| compound | space group | expt. | method | remark | result |
|---|---|---|---|---|---|
| cubic Fe2Zr4N | Fd-3m | - | r2SCAN, from the optical spectrum | - | ωp,intra 1.09 eV |
| monoclinic RuAsP | P2/m | - | r2SCAN+rVV10 | - | magnetization M 0.00 μB per atom |
| AgIn | Pm-3m | - | G₀W₀@r2SCAN | - | G0W0 electron lifetime at 2 eV 12.8 fs; G₀W₀ IMFP for 2 eV electrons 20.3 nm; G₀W₀ IMFP for 5 eV electrons 4.5 nm; hot-hole lifetime at 2 eV (G0W0) 12.7 fs; G0W0 hole inelastic mean free path at 2 eV 15.4 nm |
| orthorhombic PtGeSe | Pca2_1 | - | phonons at Γ and the response to a field (r2SCAN+rVV10) | - | relative permittivity εr (static, AMSET input) 23.9; effective polar optical phonon energy 26 meV |
| rhombohedral Ta4K2O11 | R-3c | - | r2SCANh | without LO-TO splitting | maximum zone-center phonon frequency (no LO-TO splitting) 915 cm-1 |
| (0001) 4H hexagonal Ag surface | - | Ag (Fm-3m): mean surface energy 1.14 J/m² (crystal-vapor) | r2SCAN | - | surface energy γ 0.91 J m-2 |
| orthorhombic InAgTeS | I2_12_12_1 | - | r2SCAN | - | bulk modulus B 46 GPa |
| orthorhombic NbNaRb2S4 | Fddd | - | r2SCAN+rVV10 | - | density 2.74 g/cc; formation energy ΔEcp relative to the most competing phases 56 meV per atom; E_coh 4.10 eV/atom |